| crystal | space group | method | net magnetic moment μ [μB per atom] |
|---|---|---|---|
| HfZr2Co | Cmcm | r2SCAN | 0.00 |
| Na6AuF12 | P-1 | r2SCAN | 0.05 |